Calculated properties

1. OH-terminated amorphous HfO2 (6.7 OH nm⁻²), reaction MoOCl4 → MoOCl3* + Cl*, at a gas pressure of 10 Pa, in a 1.19 nm² simulation cell: transition-state theory on rev-vdW-DF2//r2SCAN+rVV10 (remark: this method missed its lab check on sticking probabilities; a lower path may exist; a proton moves first, over the path's highest saddle; includes a rearrangement of the surface; one patch of a glass that a learned potential made; other bonds change too) Arrhenius activation energy Ea with the adsorbed state as initial state, T = 250 °C 0.35 eV, log10(k/s⁻¹) from the adsorbed state at 250 °C 8.7
2. clean (100)-oriented TiN surface, reaction [C3H3N2]* + Ru(EtCp)2 → EtCp* + [C3H3N2]Ru(EtCp)* (Ru(EtCp)2 = bis(ethylcyclopentadienyl)ruthenium) at a full inhibitor layer of imidazole (bound by imidazole → C3H3N2* + ½ H2; 3.9 per nm²), less one molecule per cell,, at a gas pressure of 10 Pa, in a 1.78 nm² simulation cell: transition-state theory on rev-vdW-DF2//r2SCAN+rVV10 (remark: not checked against measurements; a lower path may exist; from a constrained structure, not a true saddle; the constraint may raise the top; the product can fall back, so it assumes a further step that takes 1 s; with estimated vibrations) log10 of the site-normalised net rate (s⁻¹) at 150 °C, parallel reactions not considered -15.3, log10 of the site-normalised net rate (s⁻¹) at 250 °C, parallel reactions not considered -13.9, log10 of the site-normalised net rate (s⁻¹) at 350 °C, parallel reactions not considered -13.9